DFT results

compound & case & method & remark & base-10 logarithm of the reaction probability per incident gas molecule at 300 °C, if not blocked by the layer \\
\hline
reaction RuCp2* → Ru(cyclo[CCHCHCHCH])(Cp)* + H* on Ru(0001) precovered with 10.1 H per nm² & simulation cell of 1.59 nm² in the surface plane & harmonic transition-state theory on RPBE//rev-vdW-DF2 & the search may have missed a lower arrangement of the layer; any barrier to entering the layer is left out; may be too fast, as any rise to the separated fragments isn't counted & -10.5 \\
the reaction Mo(CH2CHCH2)Cp(CO)2* → Mo(CH2CHCH2)Cp(CO)* + CO* on Mo(110) precovered with 4.6 H per nm² & 1.75 nm² cell & harmonic transition-state theory on rev-vdW-DF2 & this method missed its lab check on clean surfaces' barriers; may be too fast, as any rise to the separated fragments isn't counted & 0.0 \\